Simulation summary

## PbCd4S3Se2 in C2/m
PET-OMAD-S (machine-learned potential) results
remark: without LO-TO splitting
highest zone-center phonon frequency: 232 cm-1

## infinite-layer nickelate GdNiO₂
HSE06 hybrid DFT results
net magnetic moment: 1.99 μB/atom